First-principles data

Q: What does DFT (r2SCAN) give for V3CP in Cmcm, No. 63 (r²SCAN geometry, a < c < b setting)?
A: The ballistic conductance per unit area across the (111) plane is 0.692 ×10¹⁵ S/m².

Task: estimate the DFT (r2SCAN) result for niobium metal in Im-3m, No. 229 (r2SCAN-optimized geometry).
Answer: ballistic conductance per unit area across the (001) plane 1.93 ×10¹⁵ S/m², ballistic conductance per unit area across the (110) plane 1.87 ×10¹⁵ S/m² and ballistic conductance per unit area across the (111) plane 1.87 ×10¹⁵ S/m²

Q: What does hybrid DFT (HSE06) give for Li2PtH2 in Immm (r2SCAN structure, axes a < b < c)?
A: The ballistic conductance per unit area across the (001) plane is 0.0627 ×10¹⁵ S/m², the ballistic conductance per unit area across the (100) plane is 0.354 ×10¹⁵ S/m², the ballistic conductance per unit area across the (010) plane is 0.268 ×10¹⁵ S/m², the ballistic conductance per unit area across the (110) plane is 0.361 ×10¹⁵ S/m², the ballistic conductance per unit area across the (101) plane is 0.339 ×10¹⁵ S/m² and the ballistic conductance per unit area across the (011) plane is 0.256 ×10¹⁵ S/m².

Q: What does hybrid DFT (HSE06) give for B19 IrMo (relaxed using the r2SCAN functional, b the shortest axis and c the longest)?
A: The ballistic conductance per unit area across the (001) plane is 0.867 ×10¹⁵ S/m², the ballistic conductance per unit area across the (100) plane is 1.08 ×10¹⁵ S/m², the ballistic conductance per unit area across the (010) plane is 1.12 ×10¹⁵ S/m², the ballistic conductance per unit area across the (110) plane is 1.16 ×10¹⁵ S/m², the ballistic conductance per unit area across the (101) plane is 1.02 ×10¹⁵ S/m² and the ballistic conductance per unit area across the (011) plane is 1.09 ×10¹⁵ S/m².

Q: What does DFT (r2SCAN) give for SnCu3 in P63/mmc, No. 194 (remark: not checked against measurements)?
A: The ballistic conductance per unit area across the (0001) plane is 0.718 ×10¹⁵ S/m², the ballistic conductance per unit area across the (10-10) plane is 0.743 ×10¹⁵ S/m², the ballistic conductance per unit area across the (11-20) plane is 0.763 ×10¹⁵ S/m², the ballistic conductance per unit area across the (10-11) plane is 0.772 ×10¹⁵ S/m² and the orientation-averaged ballistic conductance per unit area is 0.761 ×10¹⁵ S/m².

Q: What does DFT (r2SCAN) give for Ir2YSi2 in I4/mmm, No. 139 (remark: not checked against measurements)?
A: The ballistic conductance per unit area across the (001) plane is 0.544 ×10¹⁵ S/m², the ballistic conductance per unit area across the (100) plane is 0.388 ×10¹⁵ S/m², the ballistic conductance per unit area across the (110) plane is 0.371 ×10¹⁵ S/m², the ballistic conductance per unit area across the (101) plane is 0.417 ×10¹⁵ S/m², the ballistic conductance per unit area across the (111) plane is 0.397 ×10¹⁵ S/m² and the orientation-averaged ballistic conductance per unit area is 0.444 ×10¹⁵ S/m².

Q: What does r²SCAN+SOC give for Heusler SnNi2Sc (r2SCAN-optimized geometry)?
A: The ballistic conductance per unit area across the (001) plane is 0.523 ×10¹⁵ S/m², the ballistic conductance per unit area across the (110) plane is 0.583 ×10¹⁵ S/m² and the ballistic conductance per unit area across the (111) plane is 0.611 ×10¹⁵ S/m².

Task: estimate the DFT (r2SCAN) result for Rh3La in P63/mmc, No. 194 (r2SCAN-optimized geometry).
Answer: ballistic conductance per unit area across the (0001) plane 0.465 ×10¹⁵ S/m², ballistic conductance per unit area across the (10-10) plane 0.560 ×10¹⁵ S/m², ballistic conductance per unit area across the (11-20) plane 0.585 ×10¹⁵ S/m² and ballistic conductance per unit area across the (10-11) plane 0.565 ×10¹⁵ S/m²